Relaxed structures from a DFT study of these cases:
- tricarbonyl(trimethylenemethane)ruthenium adsorbed on Si(100)-(2×1), with one OH and one H on each dimer, and every OH on the same side of the row
- the reaction O-H* + Ru(tmm)(CO)3 → O-Ru(CO)3(tmm·H)* (Ru(tmm)(CO)3 = tricarbonyl(trimethylenemethane)ruthenium) on Si(100)-(2×1), with one OH and one H on each dimer, and every OH on the same side of the row
- the reaction Si-H* + Ru(tmm)(CO)3 → Si-Ru(CO)3(tmm·H)* (Ru(tmm)(CO)3 = tricarbonyl(trimethylenemethane)ruthenium) on Si(100)-(2×1), with one OH and one H on each dimer, and every OH on the same side of the row
- the reaction Ru(tmm)(CO)3 → Ru(tmm)(CO)2* + CO (Ru(tmm)(CO)3 = tricarbonyl(trimethylenemethane)ruthenium) on Si(100)-(2×1), with one OH and one H on each dimer, and every OH on the same side of the row

They can include metastable forms and reference structures, such as a clean host or a free molecule. Learned potentials proposed many of the starting structures, and made any amorphous part.

A slab (C6H30O6RuSi56), relaxed in r2SCAN+rVV10 with the first 32 atoms held:
99
Lattice="10.8715 0 0 0 10.8715 0 0 0 32.5" pbc="T T F"
H 0.806 0.806 6.006
H 6.239 0.804 6
H 1.912 1.912 6.006
H 7.35 1.914 6
H 3.524 3.524 6.006
H 8.957 3.522 6
H 4.63 4.63 6.006
H 10.068 4.632 6
H 0.804 6.239 6
H 6.242 6.242 6.006
H 7.348 7.348 6.006
H 1.914 7.35 6
H 3.522 8.957 6
H 8.959 8.959 6.006
H 4.632 10.068 6
H 10.066 10.066 6.006
Si 0 0 6.928
Si 5.436 0 6.928
Si 2.718 2.718 6.928
Si 8.154 2.718 6.928
Si 0 5.436 6.928
Si 5.436 5.436 6.928
Si 2.718 8.154 6.928
Si 8.154 8.154 6.928
Si 4.077 1.359 8.287
Si 9.513 1.359 8.287
Si 1.359 4.077 8.287
Si 6.795 4.077 8.287
Si 4.077 6.795 8.287
Si 9.513 6.795 8.287
Si 1.359 9.513 8.287
Si 6.795 9.513 8.287
Si 8.129 0.022 9.645
Si 5.452 2.688 9.643
Si 10.851 2.743 9.648
Si 8.189 5.416 9.64
Si 2.692 5.456 9.643
Si 0.013 8.128 9.644
Si 5.415 8.18 9.643
Si 2.741 10.864 9.646
Si 1.365 1.375 10.936
Si 4.06 4.059 10.918
Si 6.816 6.806 10.908
Si 9.5 9.504 10.925
Si 6.791 1.356 11.083
Si 9.52 4.082 11.087
Si 1.346 6.785 11.077
Si 4.082 9.529 11.074
Si 5.482 5.393 12.176
Si 0.02 10.845 12.217
Si 2.707 2.734 12.295
Si 8.146 8.156 12.274
Si 2.71 8.162 12.436
Si 5.437 0.004 12.499
Si 8.161 2.712 12.468
Si 0.002 5.432 12.509
Si 4.174 6.708 13.576
Si 9.597 1.264 13.672
Si 6.732 4.135 13.719
Si 1.295 9.569 13.721
Si 4.005 1.429 13.756
Si 1.409 4.017 13.824
Si 9.441 6.865 13.751
Si 6.854 9.451 13.782
Si 3.284 4.987 14.891
Si 7.638 5.931 14.942
Si 5.891 7.599 14.899
Si 2.217 0.478 14.954
Si 0.467 2.158 14.975
Si 4.942 3.228 14.956
Si 10.378 8.658 14.954
Si 8.677 10.389 14.963
H 2.582 0.059 16.337
H 5.314 2.905 16.365
H 7.952 5.566 16.353
O 3.036 5.726 16.394
O 5.166 7.816 16.404
H 10.764 8.295 16.352
O 8.245 0.002 16.489
O 10.67 2.401 16.476
H 3.64 6.472 16.552
H 8.803 0.692 16.868
H 0.321 2.905 17.113
H 5.669 8.287 17.077
O 10.159 5.346 17.948
C 0.428 5.185 18.016
C 2.503 3.138 18.187
O 2.671 1.997 18.259
Ru 2.272 4.996 18.355
H 3.142 7.682 18.734
H 4.914 5.942 18.836
C 2.5 7.016 19.303
C 4.229 5.323 19.407
H 1.579 7.448 19.673
H 4.653 4.433 19.856
C 3.086 5.925 20.009
C 2.121 4.974 20.51
H 1.184 5.352 20.901
H 2.486 4.069 20.979
